DFT results

We ran r²SCAN+rVV10 on the reaction O-BCl2* + NH3 → O-BCl(NH2)* + HCl (co-reactant's ligand exchange; following O-H* + BCl3 → O-BCl2* + HCl; the grafted B is bonded to one O of the surface) on α-cristobalite SiO2(101) surface with a single-silanol density of 4.9 nm⁻² (1.63 nm² supercell) and found that its zero-point correction to Ea from the adsorbed state is -0.07 eV, its ΔE_ZPE of the TS with respect to the separated reactants is 0.11 eV and its ΔZPE_ads before reaction is 0.19 eV.
We ran LAK on r²SCAN geometries on an In atom (bonded to 6 O; 2.81 Å from the defect) at interstitial H (charge -1; as a hydroxyl; nearest metals Ga at 2.4 Å, In at 2.5 Å, In at 2.8 Å, In at 3.2 Å and Zn at 3.3 Å) in amorphous InGaZnO4 (cooled at 3 K/ps) (remark: such values missed their lab check, which had only other elements; a learned potential made the glass; it may ionize in a larger cell; metals trap two of the electrons, and in HSE06 such forms are almost never as stable as charge +1; includes a lasting rearrangement of the glass) and found that its QCC C_Q for In-115 is 173 MHz.
We ran r²SCAN+rVV10 on a substrate-free HfO2 film 6 cation layers thick, cut parallel to the (-111) plane of the monoclinic P21/c crystal (bare, doped with 1 N for O and 1 F for O per 44 Å² cell, dopants in the outermost cation layer) (remark: not checked against measurements) and found that its mean number of cations bound to N is 4, its mean distance from N to its bonded neighbours is 2.110 Å, its average Bader effective charge of N is -1.69 e, its mean number of cations bound to F is 2, its mean distance from F to its bonded neighbours is 2.160 Å and its average Bader effective charge of F is -0.77 e.
We ran optB88-vdW//rev-vdW-DF2 on the reaction CCHCHCHCCHCH2CO* → CCHCHCHCCCH2CO* + H* on Rh(211) (remark: the same calculation in rev-vdW-DF2 missed its lab check) and found that its forward activation barrier from the adsorbed reactant is 0.62 eV.
When the reaction Ru(C2H5)Cp(CO)2* → Ru(C2H5)Cp(CO)* + CO* on Ru(0001) precovered with 5.0 C2H5 per nm² (supercell area of 1.59 nm²) is calculated with harmonic transition-state theory on RPBE//rev-vdW-DF2 (remark: the layer rearranges into a higher form than its reference, and a lower one may exist; the search may have missed a lower arrangement of the layer; may be too fast, as any rise to the separated fragments isn't counted), the log10(reaction probability per collision from the gas) at 300 °C, site blocking by the layer ignored is -36.4.
We ran r²SCAN+rVV10 on the reaction SiH2* → Si* + H2(g) (elimination from an adsorbed fragment; the group's H leaves with one of its own H atoms) bridging the two atoms of one dimer (Ge and Ge) on otherwise hydrogen-terminated Ge(001) 2x1 surface (2.56 nm² supercell) (remark: the saddle covers only part of the step) and found that its transition-state interatomic distance of the H–H bond made in the reaction is 0.90 Å, its transition-state interatomic distance of the Si–H bond broken in the reaction, smaller of two values is 1.70 Å, its TS bond length of the longer of the two Si–H bonds that are cleaved is 1.75 Å and its lower bound on the imaginary mode frequency at the first-order saddle point is 110 cm⁻¹.
We ran ωB97M-V/SMD//B3LYP-D4 on the ethylenediamine-assisted reaction Si(OH)F2-OSiH3 + H2O (aq, Si-O cleavage, SiO2 cluster model) (3 extra explicit H2O, [etchant] = 1 M, associative pathway) (remark: this method missed its lab check; the change with temperature is unreliable) and found that its Gibbs free energy barrier at 80 °C (largest rise from the reactants or any preceding minimum, including off-path minima) is 49.7 kJ mol⁻¹ and its log10 of the pseudo-first-order Eyring rate constant per bond in s⁻¹ at 80 °C and 1 mol/L etchant is 5.5.
We ran ωB97M-V//ωB97X-D3(BJ) on the gas-phase dissociative electron attachment e⁻ + Nb(NtBu)Cl → Nb(NtBu)⁻ + Cl (remark: not checked against measurements) and found that its thermochemical threshold Eth(0 K) is 3.87 eV.
We ran rev-vdW-DF2 on one Y atom on free-standing monolayer 1H-TaS2 with O in place of one S of the upper face (where it lands from above) (remark: the same calculation in r2SCAN+rVV10 missed its lab check) and found that its signed height from the midplane of the layer, positive above is 2.66 Å.
When an In atom (with a share of the trapped electrons; neighbours O at 2.07, 2.11 and 2.14 Å; H at 2.40 Å; nearest metal In at 2.79 Å; 2.09 Å from the defect) at an O vacancy holding one H (charge -1; as H on metal; the missing O was bonded to 2 In and 2 Zn; nearest metals Zn at 2.0 Å, Zn at 2.1 Å, In at 2.1 Å, In at 2.3 Å and In at 3.7 Å) in a-In–Ga–Zn–O with cation ratio In:Ga:Zn = 5:1:6 is calculated with r2SCAN (remark: a learned potential made the glass; metals trap two of the electrons, and in HSE06 such forms are almost never as stable as charge +1; includes a lasting rearrangement of the glass), the gain ΔNs in sphere-integrated s-state occupation, referenced to the same atom in the defect-free system is 0.11.
When wurtzite AlN with Li on 2.08% of the cation sites and Ti on 4.17% of the cation sites (stress-free, one quasi-random Al45Ti2LiN48 cell, single domain) is calculated with PBEsol (remark: not checked against measurements), the piezoelectric constant e33 is 1.72 C/m², the piezoelectric constant e31 is -0.63 C/m², the piezoelectric constant e15 is -0.32 C/m² and the e31,f piezoelectric coefficient of a substrate-clamped film is -1.23 C/m².
When the aqueous conversion of [Zn(C3H3O4)(H2O)5]⁺ (octahedral, singlet, ligand bound by 1 carboxyl O, protonated at carboxyl O) to [Zn(C3H3O4)(H2O)4]⁺ (trigonal bipyramidal, singlet, ligand bound by 1 carboxyl O, protonated at carboxyl O) (balanced by liquid water; ligand, in any protonation state: malonate) is calculated with LC-ωPBE-D3(BJ)/SMD//B3LYP-D4 with no outer waters (remark: not checked against measurements), the standard Gibbs energy change (ΔG°, 25 °C) is 1.6 kJ mol⁻¹.
When a surface Mo atom (bonded to 10 Mo, and to Al of the adsorbate; 0.1 Å above the adsorbate-free surface's top heavy atom; one of 2 alike) beside intact adsorbed AlMe2Cl on bare Mo(110) surface (at a coverage of 0.89/nm²) is calculated with PBEsol ΔSCF on r²SCAN+rVV10 geometries (remark: its lab check passed, but had no case like this; at best metastable, as a reacted form is lower), the Mo 3d5/2 BE (vs. EF, one-point calibration to experiment) is 227.75 eV and the molybdenum 3d5/2 core-electron binding energy shift (ΔCEBE) from the same level in the substrate is -0.14 eV.
We ran rev-vdW-DF2 on r²SCAN+rVV10 geometries on Ti single atom on pristine 1H-phase MoSe2 monolayer, free-standing (remark: not checked against measurements; assumes that the spin changes freely; a lower state that displaces an atom of the sheet isn't counted) and found that its through-sheet diffusion barrier from the deepest site is 1.21 eV.
We ran r2SCAN on indium diffusion via vacancies in orthorhombic NiSi (Pnma) (substitutional on the Si site, paired with a Si vacancy, b < a < c setting) (remark: not checked against measurements) and found that its Eb(solute–vacancy), with Eb > 0 for attraction is 0.22 eV.
We ran r²SCAN+rVV10 on the reaction Hf(NO3)4 → Hf(NO3)3* + NO3* on hydroxylated monoclinic ZrO2(-111), with 4.5 bridging OH per nm² (1.33 nm² cell) (remark: this method missed its lab check on barriers; a higher saddle may lie on the way; includes a rearrangement of the surface; the adsorbed molecule has a nearly broken bond) and found that its activation energy from the adsorbed state is 0.86 eV.